Calculated properties

According to HSE06 on r2SCAN geometries, an O atom (neighbours Ga at 1.84 Å (which has 3 O), Ga at 1.87 Å (4 O), Zn at 2.20 Å (5 O), Zn at 2.23 Å (5 O); 2.95 Å from the defect) at an O vacancy (charge +1; the missing O was bonded to 3 Ga; nearest metals Ga at 1.7 Å, Ga at 1.9 Å, Ga at 2.1 Å, Ga at 2.8 Å and Zn at 3.1 Å) in amorphous Ga-Zn oxide (Ga:Zn = 5:1) (remark: a learned potential made the glass; this form is never the stable one in HSE06) has a N_s↑ − N_s↓ in the atom's PAW sphere of 0.004 electrons and a p contribution to the atom's net spin in its projector augmented-wave (PAW) sphere of 0.054 electrons.
At the rev-vdW-DF2 level, adsorbed atomic Cl on Si-terminated CoSi2(111) precovered with SiCl at 5.4 × 10¹⁴ cm⁻² (simulation cell of 1.12 nm² in the surface plane) (remark: this method missed its lab check on clean surfaces) shows an E_ads (negative if bound) of -3.04 eV and an adsorption energy penalty vs. the clean surface (positive = weaker binding) of 0.18 eV.
According to PBEsol on r2SCAN+rVV10 geometries, SrSnO3 in its perovskite form ((001) film, biaxial ε_∥ = +2%, SG Pnma, pc axes a ≤ b) (remark: not checked against measurements) has a ⟨Z*_aa⟩ of Sr of 2.55 e, a ⟨Z*_bb⟩ of Sr of 2.55 e, a Born effective charge along c averaged over all Sr ions of 2.47 e, a ⟨Z*_aa⟩ of Sn of 4.34 e, a ⟨Z*_bb⟩ of Sn of 4.34 e and a Born effective charge along c averaged over all Sn ions of 4.23 e.
According to DFT-r2SCAN, nitrogen incorporated in place of oxygen in an amorphous Ga-Zn-O network (Ga-to-Zn ratio of 1 to 2) (at an O site with original bond lengths of 1.86 and 1.87 Å (Ga–O) and 2.00 Å (Zn–O), E_F at the CBM, relative to ½N2 and ½O2) (remark: a learned potential made the glass; not checked against measurements, and a related check on crystals missed; a single hole may be bound too weakly; one site in one model) has an E_f (q = 0) of 4.37 eV.